formula, method, remark, minimum energy thermochemically required for the reaction at 0 K [eV]
the gas-phase dissociative ionization e⁻ + LaCl2I → LaClI + Cl⁺ + 2 e⁻, PBE0-D3(BJ)//ωB97X-D3(BJ), not checked against measurements, 18.19
gas-phase dissociative electron attachment e⁻ + HfCl(OMe)3 → Hf(OMe)3 + Cl⁻, r2SCAN-D4//ωB97X-D3(BJ), not checked against measurements, 1.81